Relaxed structures from a DFT study of a Ga vacancy near the interface of pseudomorphic Al0.5Ga0.5N on GaN(0001)

They can include metastable forms and reference structures, such as a clean host or a free molecule. Learned potentials proposed many of the starting structures, and made any amorphous part.

A periodic cell (Al80Ga239N320, charge -2, net moment 1 μB), relaxed in HSE06:
639
Lattice="12.7344 11.0283 0 -12.7344 11.0283 0 0 0 25.6158" pbc="T T T"
N 0.001 1.839 0.724
N -4.778 4.595 0.68
N -1.591 4.596 0.722
N 1.589 4.594 0.673
N 4.777 4.597 0.719
N -6.37 7.351 0.681
N -3.183 7.354 0.723
N -0.003 7.351 0.671
N 3.185 7.354 0.713
N 6.365 7.351 0.675
N -11.141 10.11 0.727
N -7.962 10.108 0.682
N -4.774 10.111 0.725
N -1.595 10.109 0.677
N 1.594 10.111 0.716
N 4.772 10.109 0.673
N 7.961 10.111 0.725
N 11.141 10.108 0.682
N -9.553 12.864 0.68
N -6.366 12.867 0.726
N -3.186 12.865 0.68
N 0.001 12.868 0.723
N 3.181 12.867 0.678
N 6.369 12.869 0.724
N 9.549 12.866 0.68
N -4.777 15.622 0.681
N -1.59 15.625 0.726
N 1.589 15.623 0.681
N 4.777 15.625 0.726
N -3.181 18.382 0.726
N -0.002 18.379 0.683
N 3.185 18.382 0.727
Ga -3.189 3.674 1.332
Ga 0.005 3.681 1.342
Ga 3.178 3.675 1.326
Ga -4.78 6.431 1.333
Ga -1.586 6.437 1.341
Ga 1.587 6.432 1.323
Ga 4.778 6.437 1.338
Ga -9.546 9.193 1.349
Ga -6.372 9.188 1.334
Ga -3.178 9.193 1.345
Ga -0.004 9.187 1.325
Ga 3.187 9.192 1.337
Ga 6.36 9.187 1.327
Ga 9.555 9.194 1.347
Ga -7.965 11.945 1.333
Ga -1.597 11.944 1.331
Ga 1.596 11.949 1.341
Ga 4.77 11.944 1.329
Ga 11.137 11.946 1.333
Ga -11.138 11.951 1.346
Ga -4.771 11.95 1.347
Ga 7.963 11.951 1.345
Ga -6.364 14.708 1.344
Ga -3.189 14.701 1.334
Ga 0.004 14.707 1.347
Ga 3.178 14.701 1.333
Ga 6.372 14.707 1.347
Ga -4.782 17.459 1.33
Ga -1.588 17.464 1.348
Ga 1.586 17.458 1.335
Ga 4.78 17.464 1.349
Ga -0.006 20.216 1.335
N -3.187 3.675 3.292
N 0.001 3.677 3.297
N 3.181 3.675 3.288
N -4.779 6.432 3.293
N -1.591 6.435 3.296
N 1.589 6.433 3.284
N 4.776 6.435 3.294
N -9.55 9.191 3.304
N -6.37 9.189 3.295
N -3.183 9.192 3.3
N -0.003 9.19 3.286
N 3.184 9.192 3.293
N 6.364 9.19 3.288
N 9.552 9.191 3.302
N -11.142 11.948 3.301
N -7.962 11.946 3.294
N -4.774 11.948 3.302
N -1.595 11.947 3.292
N 1.592 11.949 3.297
N 4.773 11.947 3.289
N 7.96 11.949 3.3
N 11.139 11.946 3.294
N -6.367 14.705 3.3
N -3.186 14.703 3.295
N 0.001 14.706 3.303
N 3.181 14.704 3.294
N 6.368 14.706 3.302
N -4.778 17.461 3.292
N -1.591 17.462 3.304
N 1.589 17.46 3.296
N 4.776 17.463 3.304
N -0.003 20.217 3.296
Ga -0.002 1.839 3.93
Ga -4.775 4.596 3.935
Ga -1.593 4.596 3.928
Ga 1.591 4.597 3.929
Ga 4.772 4.596 3.927
Ga -6.367 7.353 3.936
Ga -3.184 7.352 3.93
Ga 0.001 7.353 3.928
Ga 3.181 7.352 3.925
Ga 6.365 7.353 3.931
Ga -11.145 10.11 3.933
Ga -7.959 10.11 3.936
Ga -4.776 10.109 3.932
Ga -1.591 10.11 3.931
Ga 1.59 10.108 3.926
Ga 4.774 10.109 3.93
Ga 7.956 10.109 3.929
Ga 11.142 10.111 3.936
Ga -9.551 12.868 3.932
Ga -6.369 12.867 3.931
Ga -3.183 12.867 3.936
Ga -0.001 12.865 3.931
Ga 3.183 12.866 3.933
Ga 6.364 12.865 3.93
Ga 9.55 12.868 3.935
Ga -4.776 15.624 3.933
Ga -1.594 15.622 3.933
Ga 1.592 15.623 3.937
Ga 4.773 15.622 3.933
Ga -3.187 18.38 3.931
Ga -0.001 18.381 3.937
Ga 3.182 18.38 3.934
N -0.002 1.838 5.887
N -4.777 4.595 5.891
N -1.594 4.595 5.884
N 1.59 4.596 5.883
N 4.773 4.596 5.884
N -6.369 7.352 5.893
N -3.186 7.352 5.886
N -0.002 7.352 5.881
N 3.181 7.352 5.879
N 6.365 7.352 5.886
N -11.145 10.109 5.891
N -7.96 10.109 5.893
N -4.778 10.109 5.89
N -1.594 10.11 5.886
N 1.59 10.11 5.88
N 4.774 10.11 5.883
N 7.958 10.11 5.886
N 11.141 10.11 5.892
N -9.552 12.865 5.888
N -6.369 12.866 5.889
N -3.185 12.867 5.892
N -0.002 12.866 5.887
N 3.182 12.867 5.887
N 6.365 12.866 5.887
N 9.55 12.867 5.891
N -4.777 15.623 5.889
N -1.594 15.623 5.891
N 1.59 15.622 5.893
N 4.773 15.622 5.891
N -3.186 18.38 5.889
N -0.002 18.38 5.894
N 3.181 18.38 5.892
Ga -3.183 3.678 6.529
Ga -0.002 3.678 6.525
Ga 3.18 3.678 6.522
Ga -4.775 6.433 6.529
Ga -1.592 6.433 6.525
Ga 1.59 6.435 6.524
Ga 4.769 6.435 6.526
Ga -9.553 9.19 6.529
Ga -6.368 9.19 6.529
Ga -3.184 9.19 6.527
Ga 0 9.19 6.523
Ga 3.18 9.189 6.525
Ga 6.364 9.191 6.523
Ga 9.547 9.191 6.528
Ga -11.145 11.949 6.527
Ga -7.961 11.949 6.528
Ga -4.778 11.947 6.528
Ga -1.592 11.946 6.528
Ga 1.59 11.945 6.527
Ga 4.773 11.946 6.527
Ga 7.956 11.947 6.528
Ga 11.141 11.949 6.528
Ga -6.371 14.706 6.525
Ga -3.187 14.704 6.529
Ga -0.002 14.702 6.53
Ga 3.182 14.701 6.53
Ga 6.366 14.703 6.529
Ga -4.779 17.462 6.526
Ga -1.595 17.461 6.529
Ga 1.59 17.46 6.53
Ga 4.774 17.46 6.529
Ga -0.002 20.219 6.529
N -3.184 3.677 8.482
N -0.004 3.675 8.477
N 3.181 3.674 8.471
N -4.777 6.434 8.482
N -1.596 6.432 8.477
N 1.588 6.434 8.469
N 4.769 6.435 8.479
N -9.554 9.189 8.486
N -6.369 9.19 8.484
N -3.186 9.19 8.483
N -0.004 9.192 8.468
N 3.18 9.19 8.473
N 6.367 9.192 8.471
N 9.548 9.19 8.484
N -11.146 11.946 8.483
N -7.962 11.947 8.482
N -4.779 11.947 8.486
N -1.594 11.948 8.482
N 1.59 11.948 8.479
N 4.773 11.948 8.476
N 7.957 11.948 8.484
N 11.141 11.947 8.482
N -6.37 14.704 8.481
N -3.188 14.705 8.484
N -0.003 14.703 8.486
N 3.182 14.702 8.485
N 6.366 14.704 8.485
N -4.778 17.461 8.479
N -1.595 17.461 8.486
N 1.589 17.46 8.485
N 4.773 17.46 8.487
N -0.002 20.218 8.484
Ga -0.004 1.842 9.125
Ga -4.774 4.595 9.122
Ga -1.591 4.598 9.128
Ga 1.59 4.6 9.122
Ga 4.767 4.595 9.116
Ga -6.367 7.352 9.121
Ga -3.182 7.351 9.126
Ga 0.001 7.354 9.123
Ga 3.169 7.356 9.134
Ga 6.362 7.357 9.114
Ga -11.147 10.11 9.123
Ga -7.96 10.111 9.121
Ga -4.776 10.108 9.124
Ga -1.588 10.107 9.123
Ga 1.588 10.105 9.127
Ga 4.771 10.107 9.122
Ga 7.952 10.109 9.124
Ga 11.14 10.111 9.121
Ga -9.554 12.871 9.12
Ga -6.372 12.867 9.124
Ga -3.183 12.866 9.122
Ga 0 12.861 9.127
Ga 3.182 12.859 9.127
Ga 6.361 12.863 9.127
Ga 9.549 12.868 9.122
Ga -4.781 15.626 9.123
Ga -1.596 15.621 9.125
Ga 1.591 15.62 9.123
Ga 4.772 15.619 9.125
Ga -3.19 18.38 9.123
Ga -0.002 18.38 9.121
Ga 3.18 18.378 9.124
N -0.006 1.834 11.078
N -4.774 4.598 11.075
N -1.593 4.596 11.081
N 1.594 4.587 11.053
N 4.765 4.59 11.066
N -6.369 7.353 11.075
N -3.19 7.352 11.078
N -0.007 7.361 11.053
N 3.166 7.354 11.076
N 6.367 7.359 11.061
N -11.148 10.105 11.081
N -7.96 10.109 11.075
N -4.782 10.109 11.081
N -1.596 10.113 11.072
N 1.579 10.107 11.061
N 4.785 10.111 11.054
N 7.957 10.11 11.079
N 11.143 10.108 11.075
N -9.552 12.863 11.073
N -6.374 12.866 11.081
N -3.186 12.87 11.076
N -0.005 12.864 11.081
N 3.184 12.862 11.078
N 6.363 12.866 11.08
N 9.552 12.869 11.075
N -4.781 15.627 11.078
N -1.599 15.622 11.082
N 1.591 15.622 11.077
N 4.77 15.62 11.082
N -3.191 18.379 11.081
N -0.001 18.379 11.076
N 3.178 18.377 11.081
Ga -3.181 3.68 11.725
Ga 0.011 3.686 11.722
Ga 3.168 3.682 11.719
Ga -4.776 6.434 11.723
Ga -1.577 6.443 11.723
Ga 4.745 6.449 11.674
Ga -9.552 9.19 11.71
Ga -6.371 9.188 11.721
Ga -3.18 9.191 11.711
Ga 0.004 9.183 11.727
Ga 6.353 9.194 11.722
Ga 9.547 9.193 11.711
Ga -11.146 11.95 11.71
Ga -7.967 11.948 11.721
Ga -4.777 11.95 11.71
Ga -1.594 11.943 11.723
Ga 1.593 11.928 11.728
Ga 4.77 11.93 11.736
Ga 11.139 11.947 11.722
Ga 7.958 11.951 11.711
Ga -6.38 14.711 11.713
Ga -3.194 14.705 11.723
Ga -0.002 14.699 11.713
Ga 3.179 14.692 11.725
Ga 6.369 14.703 11.712
Ga -4.792 17.467 11.723
Ga -1.596 17.462 11.71
Ga 1.586 17.456 11.721
Ga 4.775 17.459 11.71
Ga -0.006 20.216 11.721
Ga 1.581 6.433 11.795
Ga 3.181 9.19 11.775
N 1.377 6.297 13.635
N 5.036 6.319 13.577
N 3.236 9.389 13.615
N 0.007 3.64 13.667
N 3.142 3.64 13.683
N -3.217 3.66 13.688
N -4.821 6.422 13.687
N -1.609 6.459 13.668
N -9.522 9.203 13.664
N -6.403 9.174 13.688
N -3.162 9.216 13.664
N -0.041 9.174 13.683
N 6.351 9.19 13.687
N 9.581 9.207 13.665
N -7.994 11.925 13.688
N -1.632 11.934 13.688
N 11.103 11.914 13.687
N -11.116 11.95 13.664
N -4.75 11.966 13.663
N 1.6 11.99 13.671
N 4.776 11.972 13.695
N 7.996 11.974 13.664
N -6.342 14.713 13.666
N -3.222 14.69 13.689
N 0.02 14.732 13.665
N 3.151 14.691 13.689
N 6.403 14.739 13.664
N 1.559 17.443 13.688
N -4.794 17.451 13.691
N -1.561 17.481 13.664
N 4.8 17.48 13.664
N -0.032 20.196 13.688
Ga -0.008 1.823 14.286
Al -4.773 4.603 14.268
Ga -1.576 4.607 14.272
Al 1.564 4.615 14.258
Ga 4.741 4.562 14.311
Al 0.023 7.329 14.254
Al -6.375 7.352 14.269
Ga -3.192 7.359 14.284
Al 6.397 7.398 14.301
Ga -11.142 10.106 14.283
Al -7.964 10.107 14.269
Ga -4.773 10.112 14.282
Al -1.583 10.104 14.267
Ga 1.636 10.066 14.272
Al 4.749 10.114 14.266
Ga 7.96 10.123 14.285
Al 11.137 10.104 14.27
Al -9.563 12.862 14.27
Ga -6.369 12.863 14.284
Al -3.189 12.866 14.269
Ga 0 12.867 14.282
Al 3.18 12.852 14.263
Ga 6.377 12.883 14.286
Al 9.552 12.87 14.268
Al -4.789 15.627 14.272
Ga -1.596 15.626 14.283
Al 1.587 15.619 14.268
Ga 4.776 15.622 14.281
Ga -3.176 18.385 14.286
Al -0.002 18.377 14.269
Ga 3.183 18.379 14.282
N 0.025 1.843 16.248
N -4.807 4.582 16.167
N -1.564 4.611 16.239
N 1.553 4.557 16.166
N -6.404 7.335 16.167
N -0.044 7.335 16.164
N 6.348 7.339 16.18
N -3.163 7.372 16.246
N -11.115 10.121 16.243
N -7.994 10.089 16.167
N -4.75 10.126 16.242
N -1.628 10.093 16.166
N 1.616 10.13 16.244
N 4.756 10.106 16.174
N 7.993 10.13 16.246
N 11.11 10.086 16.168
N -9.585 12.841 16.168
N -3.22 12.849 16.167
N 9.521 12.849 16.167
N -6.34 12.879 16.243
N 0.023 12.888 16.244
N 3.151 12.85 16.166
N 6.404 12.893 16.247
N -4.81 15.605 16.169
N -1.566 15.642 16.243
N 1.557 15.606 16.166
N 4.803 15.642 16.242
N -3.151 18.398 16.245
N -0.032 18.36 16.167
N 3.21 18.396 16.242
N 4.805 4.6 16.251
N 3.235 7.362 16.462
Ga 1.629 6.451 16.735
Ga -3.187 3.676 16.802
Al 0.009 3.682 16.798
Ga 3.161 3.68 16.808
Ga -4.783 6.432 16.808
Al -1.577 6.441 16.795
Al 4.755 6.45 16.809
Al -9.547 9.192 16.804
Ga -6.377 9.185 16.807
Al -3.175 9.194 16.801
Ga 0.005 9.176 16.792
Al 3.192 9.154 16.769
Ga 6.346 9.192 16.812
Al 9.553 9.194 16.806
Al -11.139 11.949 16.805
Ga -7.972 11.944 16.808
Al -4.771 11.95 16.804
Ga -1.599 11.938 16.804
Al 1.597 11.939 16.793
Ga 4.768 11.939 16.803
Ga 11.132 11.941 16.809
Al 7.965 11.954 16.804
Al -6.367 14.707 16.807
Ga -3.196 14.699 16.807
Al 0.003 14.705 16.803
Ga 3.174 14.693 16.803
Al 6.375 14.711 16.804
Ga -4.787 17.459 16.814
Al -1.587 17.464 16.806
Ga 1.582 17.453 16.808
Al 4.78 17.463 16.803
Ga -0.011 20.212 16.809
N 0.028 3.687 18.7
N 4.854 6.428 18.73
N -1.567 6.452 18.698
N -9.517 9.209 18.701
N -3.152 9.212 18.7
N 9.587 9.21 18.703
N 3.221 9.251 18.712
N -11.108 11.963 18.702
N -4.74 11.964 18.701
N 1.623 11.978 18.697
N 7.995 11.969 18.702
N -6.326 14.714 18.703
N 0.033 14.729 18.7
N 6.402 14.731 18.701
N -1.554 17.482 18.702
N 4.808 17.483 18.7
N -3.217 3.658 18.768
N 3.153 3.653 18.774
N -4.811 6.417 18.771
N 1.536 6.399 18.771
N -6.4 9.172 18.77
N -0.034 9.174 18.767
N 6.34 9.174 18.778
N -7.99 11.926 18.77
N -1.625 11.931 18.769
N 4.75 11.943 18.772
N 11.109 11.926 18.772
N -3.213 14.685 18.77
N 3.152 14.691 18.768
N -4.793 17.441 18.776
N 1.561 17.445 18.77
N -0.031 20.199 18.771
Ga 3.191 7.357 19.227
Ga 0.007 1.844 19.333
Al -4.779 4.594 19.333
Ga -1.581 4.602 19.328
Al 1.582 4.601 19.323
Ga 4.787 4.597 19.338
Al -6.373 7.349 19.334
Al 0.001 7.344 19.319
Al 6.369 7.347 19.341
Ga -3.173 7.357 19.33
Ga -11.134 10.114 19.336
Al -7.965 10.106 19.335
Ga -4.765 10.113 19.334
Al -1.592 10.104 19.328
Ga 1.604 10.116 19.322
Al 4.767 10.113 19.331
Ga 7.965 10.115 19.334
Al 11.136 10.106 19.336
Al -9.557 12.866 19.334
Ga -6.358 12.868 19.335
Al -3.188 12.862 19.333
Ga 0.01 12.871 19.329
Al 3.177 12.863 19.328
Ga 6.376 12.875 19.332
Al 9.545 12.865 19.333
Al -4.78 15.619 19.336
Ga -1.584 15.628 19.335
Al 1.586 15.62 19.333
Ga 4.783 15.628 19.333
Ga -3.172 18.386 19.337
Al -0.004 18.377 19.336
Ga 3.192 18.385 19.335
N -4.81 4.577 21.229
N 1.556 4.568 21.227
N -6.403 7.333 21.23
N -0.04 7.335 21.224
N 6.343 7.336 21.238
N -7.994 10.088 21.23
N -1.63 10.092 21.226
N 4.748 10.096 21.232
N 11.11 10.088 21.231
N -9.585 12.841 21.23
N -3.219 12.847 21.229
N 3.149 12.849 21.227
N 9.518 12.848 21.23
N -4.809 15.602 21.232
N 1.557 15.605 21.229
N -0.033 18.36 21.231
N 0.03 1.853 21.299
N -1.562 4.613 21.296
N 4.808 4.604 21.305
N -3.155 7.371 21.297
N 3.217 7.371 21.262
N -11.112 10.125 21.3
N -4.746 10.127 21.299
N 1.618 10.132 21.297
N 7.995 10.13 21.301
N -6.336 12.881 21.3
N 0.029 12.887 21.297
N 6.401 12.888 21.299
N -1.561 15.642 21.3
N 4.806 15.643 21.299
N -3.149 18.399 21.302
N 3.214 18.398 21.3
Ga 1.593 6.435 21.829
Al 4.773 6.441 21.839
Al 3.189 9.185 21.836
Ga -3.191 3.673 21.86
Al 0.007 3.681 21.859
Ga 3.172 3.671 21.858
Ga -4.784 6.429 21.861
Al -1.584 6.438 21.858
Al -9.545 9.193 21.866
Ga -6.377 9.185 21.863
Al -3.177 9.194 21.861
Ga -0.008 9.184 21.851
Ga 6.359 9.188 21.86
Al 9.557 9.194 21.866
Ga -7.969 11.942 21.863
Al -4.77 11.95 21.865
Ga -1.601 11.941 21.859
Al 1.597 11.949 21.859
Ga 4.766 11.943 21.859
Ga 11.133 11.943 21.862
Al -11.137 11.95 21.864
Al 7.965 11.952 21.863
Al -6.363 14.706 21.866
Ga -3.194 14.698 21.863
Al 0.005 14.707 21.864
Ga 3.174 14.698 21.861
Al 6.374 14.709 21.864
Ga -4.784 17.456 21.864
Al -1.586 17.465 21.867
Ga 1.582 17.455 21.864
Al 4.781 17.465 21.865
Ga -0.01 20.213 21.865
N 4.811 6.454 23.748
N 3.219 9.211 23.746
N -3.218 3.657 23.823
N 0.034 3.695 23.759
N 3.15 3.655 23.822
N -4.81 6.415 23.823
N 1.558 6.414 23.807
N -1.558 6.453 23.758
N -9.515 9.21 23.763
N -6.401 9.171 23.825
N -3.149 9.211 23.76
N -0.035 9.172 23.818
N 6.335 9.173 23.823
N 9.587 9.211 23.763
N -7.992 11.927 23.825
N -1.626 11.929 23.822
N 4.742 11.931 23.822
N 11.109 11.928 23.824
N -11.107 11.966 23.762
N -4.74 11.967 23.762
N 1.627 11.971 23.759
N 7.995 11.969 23.762
N -6.329 14.723 23.763
N -3.216 14.685 23.825
N 0.036 14.726 23.761
N 3.15 14.687 23.823
N 6.402 14.727 23.761
N -4.806 17.441 23.826
N 1.558 17.443 23.825
N -1.555 17.482 23.764
N 4.81 17.483 23.763
N -0.033 20.199 23.826
Ga 0.005 1.843 24.386
Al -4.779 4.594 24.395
Ga -1.586 4.599 24.383
Al 1.589 4.597 24.385
Ga 4.78 4.602 24.377
Al 0 7.35 24.383
Al 6.361 7.35 24.388
Al -6.37 7.351 24.397
Ga -3.177 7.356 24.384
Ga 3.188 7.356 24.369
Ga -11.137 10.113 24.389
Al -7.962 10.108 24.398
Ga -4.769 10.112 24.387
Al -1.594 10.107 24.392
Ga 1.599 10.11 24.374
Al 4.769 10.107 24.386
Ga 7.963 10.113 24.386
Al 11.139 10.108 24.398
Al -9.554 12.866 24.395
Ga -6.362 12.87 24.387
Al -3.186 12.864 24.396
Ga 0.006 12.869 24.385
Al 3.18 12.865 24.393
Ga 6.372 12.87 24.385
Al 9.547 12.865 24.395
Al -4.778 15.621 24.397
Ga -1.586 15.626 24.388
Al 1.588 15.622 24.397
Ga 4.781 15.627 24.388
Ga -3.178 18.384 24.388
Al -0.003 18.379 24.399
Ga 3.189 18.384 24.39
